First-principles data

Crystal, Space group, System, Functional, Result
Rh₆CuNiAl₄, I4/mmm, -1.5% (100) biaxial strain, PBEsol, atomic volume 12.6 Å^3/atom
Cd4ZnTe5, I-4m2, -, r2SCAN, atomic volume 33.9 Å^3/atom
YSc₃Cu₄, P4/mmm, -, r2SCAN, E_f -0.26 eV atom⁻¹
InGa₅Sb₆, P3m1, -, r2SCAN, cell length a 4.368 Å; c 21.68 Å; ρ_calc 5.534 g cm⁻³; avg. NN distance rNN 2.674 Å; distance from indium to the closest atom in its first coordination shell 2.756 Å; d_max from In to its first coordination shell 2.830 Å
AuNi3, Pm-3m, -, LDA, atomic volume 11.7 Å^3/atom
CsRbCa₂P₂, P4mm, -, PET-MAD-S 1.6 (machine-learned potential), E_f -0.98 eV atom⁻¹
Ga₂AlPAs₂, Cm, -, HSE06, calculated energy gap 2.14 eV
Ba₂Sc₂Ag₂S₄TeSe, Amm2, -, r²SCAN+D3(BJ), me* 0.99 m₀